First-principles data

compound	space group	system	method	remark	result
zirconium boride	P6/mmm	Mn diffusing by the vacancy mechanism, substitutional on the Zr site, paired with a Zr vacancy, chemical potentials limited by the elemental phases or spontaneous vacancy formation, competing compounds neglected	optB86b-vdW on r2SCAN geometries	the same calculation in r2SCAN missed its lab check; may not be converged with the cell's size; diffusion in real samples may be far faster	diffusion activation energy at the equilibrium vacancy concentration under Zr-rich conditions 10.26 eV; diffusion activation energy at the equilibrium vacancy concentration under B-rich conditions 7.10 eV
moly disilicide	I4/mmm	Mg diffusing by the vacancy mechanism, substitutional on the Si site, paired with a Si vacancy, chemical potentials limited by the elemental phases or spontaneous vacancy formation, competing compounds neglected	DFT (r2SCAN)	this method missed its lab check; may not be converged with the cell's size; diffusion in real samples may be far faster	diffusion activation energy at the equilibrium vacancy concentration under Mo-rich conditions 2.71 eV; diffusion activation energy at the equilibrium vacancy concentration under Si-rich conditions 3.42 eV
AlOs	Pm-3m	vanadium diffusing by the vacancy mechanism, V on an Os site next to an Os vacancy, the lowest-energy complex having V shifted to Al's site, μ limits set by elemental references or spontaneous vacancies, other phases excluded	optB86b-vdW on r2SCAN geometries	the same calculation in r2SCAN missed its lab check; an upper bound; diffusion in real samples may be far faster	diffusion activation energy at the equilibrium vacancy concentration under Os-rich conditions 3.61 eV; diffusion activation energy at the equilibrium vacancy concentration under Al-rich conditions 2.87 eV
Al3Ru2	I4/mmm	Y diffusing by the vacancy mechanism, substitutional on the Ru site, paired with a Ru vacancy, chemical potentials limited by the elemental phases or spontaneous vacancy formation, competing compounds neglected	RPBE on r2SCAN geometries	the same calculation in r2SCAN missed its lab check; an upper bound; diffusion in real samples may be far faster	diffusion activation energy at the equilibrium vacancy concentration under Ru-rich conditions 4.57 eV; diffusion activation energy at the equilibrium vacancy concentration under Al-rich conditions 2.89 eV
Al3Ni2	P-3m1	Ge diffusing by the vacancy mechanism, from Ge_Ni plus V_Ni, ground-state pair has Ge moved to the Al sublattice, rich-limit chemical potentials from the elements or vanishing vacancy formation energy, competing compounds neglected	PBEsol on r2SCAN geometries	the same calculation in r2SCAN missed its lab check; an upper bound; diffusion in real samples may be far faster	diffusion activation energy at the equilibrium vacancy concentration under Ni-rich conditions 4.58 eV; diffusion activation energy at the equilibrium vacancy concentration under Al-rich conditions 3.03 eV
Nb	Im-3m	Y migration by the vacancy mechanism, on Nb's site, paired with a vacancy of Nb	PBEsol on r2SCAN geometries	the same calculation in r2SCAN missed its lab check on differences between solutes	activation energy for diffusion including vacancy formation, thermal equilibrium vacancies 2.85 eV; activation energy of diffusion at a fixed vacancy concentration -0.01 eV
niobium trialuminide	I4/mmm	Ca diffusing by the vacancy mechanism, substitutional on the Al site, paired with an Al vacancy, chemical potentials limited by the elemental phases or spontaneous vacancy formation, competing compounds neglected	PBEsol on r2SCAN geometries	the same calculation in r2SCAN missed its lab check; diffusion in real samples may be far faster	diffusion activation energy at the equilibrium vacancy concentration under Nb-rich conditions 3.07 eV; diffusion activation energy at the equilibrium vacancy concentration under Al-rich conditions 3.64 eV
AlTi2C	P63/mmc	Pd diffusing by the vacancy mechanism, occupying the Al lattice site, associated with a missing Al atom	optB86b-vdW on r2SCAN geometries	the same calculation in r2SCAN missed its lab check; diffusion in real samples may be far faster	diffusion activation energy at the equilibrium vacancy concentration, bulk Al reference 3.70 eV